## schafarzikite-type MgO4Sb2
HSE06 results
theoretical electronic band gap: 3.42 eV

## CuLa2O6Sc [#14]
r2SCAN results
volume per atom: 12.5 Å³/atom

## (1 1 2) CoMn2Sn surface [#44]
r2SCAN results
r2SCAN E_ads(NH3, molecular): -0.64 eV

## Al4Cu9Ra [#140]
r2SCAN results
surface energy of the most stable facet and termination: 0.52 J/m^2
work function of the most stable termination of the lowest-energy surface: 2.04 eV

## AgPO3 [C2/c]
r2SCAN results
compression modulus: 51 GPa

## (1 1 0) Bi2Ca2O7 surface [#227]
r2SCAN results
specific surface energy: 1.00 J/m^2

## (0 1 1) weberite-type La3O7Ta surface [#63], against: InP
r2SCAN+rVV10 results
E_vac − E_VBM (semilocal DFT): 5.99 eV
semilocal EA: 1.84 eV

## C5Ta8 [#186]
r2SCAN results
modulus of rigidity (G): 142 GPa
Young's modulus of elasticity: 364 GPa

## AgS [Cmcm], (100) surface, slab: large
r2SCAN results
O adsorption energy (r2SCAN): 1.44 eV
ΔE_OH* (r2SCAN): 0.88 eV
difference in adsorption energy (O minus OH) at the r2SCAN level: 0.56 eV

## (0 1 0) Ag2Se3Si surface [#36]
r2SCAN+rVV10 results
specific surface energy: 0.33 J/m^2

## Cu3O4Ti [#10]
r2SCAN+U+rVV10 results
volume per atom: 11.3 Å³/atom

## (1 0 0) Ag3P6Sn5 surface [#217]
r2SCAN results
ionization energy: 4.48 eV